Computed values

[PBEsol] titanium(IV) oxide (TiO₂) [Pnma, #62], Sc substitutional on Ti, 1-in-8 replacement: lattice constant a = 6.086 Å, lattice constant b = 3.799 Å, lattice constant c = 8.872 Å, mean distance from the doped site to its 5 nearest neighbours = 2.026 Å, change in volume per atom = 3.563 %